Calculated properties

gas-phase reaction GePh4 → GePh3 + Ph; a collision-limit estimate on ωB97M-V//PBE0-D3(BJ) (remark: not checked against measurements); upper limit of log10 k∞ (k∞ in s⁻¹) at 200 °C: -21.4; upper limit of log10 k∞ (k∞ in s⁻¹) at 300 °C: -14.0; upper limit of log10 k∞ (k∞ in s⁻¹) at 400 °C: -8.9